DFT results

Formula	Case	Method	Remark	Result
Si-substituted GaN (P63mc, N-site dopant fraction 6.25%, dopant concentration 2.7×10²¹ cm⁻³)	periodic dopants in the neutral charge state, lattice vectors of the r2SCAN-relaxed undoped host, spin-orbit effects omitted	LAK on r²SCAN geometries	not checked against measurements; the valence band edge is ill-defined	calculated mean energy of the lowest majority-spin impurity band in the gap (above the valence band edge) 0.050 eV; calculated bottom of the lowest majority-spin impurity band in the gap (above the valence band edge) -0.59 eV; calculated top of the lowest majority-spin impurity band in the gap (above the valence band edge) 0.62 eV; filling of the lowest majority-spin impurity band in the gap 100 %; share on Si of the lowest majority-spin impurity band in the gap 21 %; share on Si's neighbors of the lowest majority-spin impurity band in the gap 32 %
4H-SiC (P63mc) with Ga on 6.25% of the C sites (3.0×10²¹ cm⁻³)	periodic array of neutral dopants, site beside 4 Si (hexagonal), at the undoped r2SCAN lattice, site symmetry 3m, no spin-orbit coupling	TASK on r²SCAN geometries	not checked against measurements; another form is close in energy, and other methods may prefer it; the valence band edge is ill-defined	calculated mean energy of the lowest majority-spin impurity band in the gap (above the valence band edge) 0.91 eV; calculated bottom of the lowest majority-spin impurity band in the gap (above the valence band edge) 0.48 eV; calculated top of the lowest majority-spin impurity band in the gap (above the valence band edge) 2.47 eV; filling of the lowest majority-spin impurity band in the gap 97 %; share on Ga of the lowest majority-spin impurity band in the gap 34 %; share on Ga's neighbors of the lowest majority-spin impurity band in the gap 26 %
β-Ga₂O₃ (C2/m) with 8.33% W occupancy of the Ga sublattice (N_W = 3.2×10²¹ cm⁻³)	charge-neutral periodic doping, site bonded to 6 oxygen atoms, cell fixed to the undoped r2SCAN lattice, dopant site symmetry m, no spin-orbit interaction	HSE06 on r²SCAN geometries	not checked against measurements	calculated mean energy of the lowest majority-spin impurity band in the gap (above the valence band edge) 3.35 eV; calculated bottom of the lowest majority-spin impurity band in the gap (above the valence band edge) 3.17 eV; calculated top of the lowest majority-spin impurity band in the gap (above the valence band edge) 3.46 eV; filling of the lowest majority-spin impurity band in the gap 100 %; share on W of the lowest majority-spin impurity band in the gap 81 %; share on W's neighbors of the lowest majority-spin impurity band in the gap 10 %
Ga-doped 4H-SiC (P6₃mc, 1.3×10²¹ cm⁻³, 2.78% of C sites substituted)	uncharged dopants in a regular array, each on a hexagonal site next to 4 silicon atoms, r2SCAN lattice as before doping, 3m symmetry at the dopant, SOC ignored	LAK on r²SCAN geometries	not checked against measurements; another form is close in energy, and other methods may prefer it; the valence band edge is ill-defined	calculated mean energy of the lowest majority-spin impurity band in the gap (above the valence band edge) 0.43 eV; calculated bottom of the lowest majority-spin impurity band in the gap (above the valence band edge) 0.13 eV; calculated top of the lowest majority-spin impurity band in the gap (above the valence band edge) 0.61 eV; filling of the lowest majority-spin impurity band in the gap 100 %; share on Ga of the lowest majority-spin impurity band in the gap 32 %; share on Ga's neighbors of the lowest majority-spin impurity band in the gap 27 %